AuCsO2 (C2/m) by TASK (remark: doubtful) -> electron effective mass m* 2.18 m_e
CsI6K2La (R3) by PBEsol -> GH 2.29 GPa, Young's modulus (Voigt–Reuss–Hill average) 6.25 GPa, C11 11.69 GPa, C12 8.18 GPa, C13 5.88 GPa, C33 8.96 GPa
AgCoNbNi3 (R3m) by LDA -> mean atomic volume 11.9 Å³/atom
Mg2C3 (C2/m), -1.5% biaxial strain in the (100) plane by HSE06 (remark: without LO-TO splitting) -> highest phonon wavenumber at q = 0 (without LO–TO splitting) 1748 cm-1